First-principles data

When Cd_Pd in C15 Pd2Ca (space group Fd-3m, #227) (on 1 of 16 sublattice sites) is calculated with PBE, the DOS within ~0.4 eV of E_F is 0.498 states/eV per atom.
We ran LDA on neutral V_Si (next to 3 Mo, 5 Si and 2 W) in MoW2Si6 (space group C2/m, #12) (supercell size: 27 atoms) and found that its DOS within ~0.4 eV of E_F is 0.346 states/eV per atom.
We ran PBEsol on neutral Mo_P in MoNiP2 (space group P63/mmc, #194) (supercell size: 32 atoms) and found that its DOS within ~0.4 eV of E_F is 0.373 states/eV per atom.
We ran r²SCAN on C15 LaMg2 and found that its DOS within ~0.4 eV of E_F is 0.878 states/eV per atom.
When W_Mo (site 2 of 2) in TiMo2NbN4 (space group P2/m, #10) (doped with 25% tungsten) is calculated with WC+SOC, the DOS within ~0.4 eV of E_F is 0.343 states/eV per atom.
We ran r2SCAN+rVV10 on PtIrGeSi (space group Pm, #6) and found that its DOS within ~0.4 eV of E_F is 0.169 states/eV per atom.
When CaCu5-type Cu5La is calculated with SCAN, the DOS within ~0.4 eV of E_F is 0.582 states/eV per atom.
We ran r²SCAN on N_S in MoWO2S2 (space group P-6m2, #187) (on 1 of 8 sublattice sites) and found that its DOS within ~0.4 eV of E_F is 0.188 states/eV per atom.
When neutral Li_i in Sn2GeSi (space group P3m1, #156) (supercell size: 36 atoms) is calculated with PBE, the DOS within ~0.4 eV of E_F is 0.291 states/eV per atom.
When Ir3Hf (space group Pm-3m, #221) is calculated with LDA, the DOS within ~0.4 eV of E_F is 0.750 states/eV per atom.
When VTiTa2O8 (space group Cm, #8) is calculated with LDA, the DOS within ~0.4 eV of E_F is 0.380 states/eV per atom, the spin polarisation near the Fermi level is 49.46 % and the largest local spin magnetic moment μ_spin is 1.328 μB.
When neutral Sb_In (site 1 of 2) in GaIn2Sb3 (space group P3m1, #156) (supercell size: 24 atoms) is calculated with PBEsol, the DOS within ~0.4 eV of E_F is 0.173 states/eV per atom.